{"compound": "SiH4/Al(111), clean surface", "system": "molecular adsorbate, areal density 0.91 nm⁻²", "method": "r2SCAN+rVV10", "shortest nonbonded distance from adsorbate H to surface Al [Å]": 3.28, "largest change in Si-H bond length on adsorption [Å]": 0.003}